Simulation summary

diffusion of the pair of substitutional S and a vacancy on Ni sites along the Σ5 (210)[001] symmetric tilt grain boundary in CsCl-type NiAl was studied in r2SCAN meta-GGA (remark: not checked against measurements), where its defect segregation energy with respect to bulk NiAl (negative = bound) equals -1.78 eV.